Calculated properties

r2SCAN predicts that H in an interstitial position adjacent to the N self-interstitial in wurtzite GaN (P63mc, no. 186) (C1 geometry, q = 0) has a bond length H-N (at the defect) of 1.025 Å, a distance H···N (to the nearest acceptor that the defect's H faces) of 2.106 Å, a bond length N-N (at the defect) of 1.439 Å and a net spin moment of 0 μB.

RPBE predicts that a missing B atom adjacent to H in an interstitial position in hexagonal BN (expt. lattice, q = 0, sym. Cs) has a bond length H-N (at the defect) of 1.025 Å and a distance H···N (to the nearest acceptor that the defect's H faces) of 1.978 Å.

HSE06 at r2SCAN's lattice gives Mg replacing Si adjacent to H in an interstitial position in β-Si3N4 (Cs geometry, charge q = 0) a bond length H-N (at the defect) of 1.028 Å.

RPBE at r2SCAN's lattice gives Li replacing Al adjacent to H in an interstitial position in 2H-AlN (charge state 0, Cs symmetry, close to C3v) a bond length H-N (at the defect) of 1.018 Å, a distance H···N (to the nearest acceptor that the defect's H faces) of 2.527 Å and a bond length Li-H (at the defect) of 1.811 Å.

r2SCAN gives N replacing O adjacent to H in an interstitial position in cubic Sc2O3 (C1 geometry, q = 0) a bond length H-N (at the defect) of 1.027 Å, a distance H···O (to the nearest acceptor that the defect's H faces) of 1.928 Å and a net spin moment of 0 μB.

PBEsol at r2SCAN's lattice predicts that N replacing O adjacent to H in an interstitial position in monoclinic HfO2 (charge state +2, 3-fold coordinated O site, C1 symmetry) has a bond length H-N (at the defect) of 1.036 Å and a distance H···O (to the nearest acceptor that the defect's H faces) of 2.094 Å.

r2SCAN gives Al on Si's site next to interstitial H in Si2N2O (Cmc21) (charge 0, C1 symmetry) a bond length H-N (at the defect) of 1.032 Å, a distance H···O (to the nearest acceptor that the defect's H faces) of 2.432 Å and a net spin moment of 0 μB.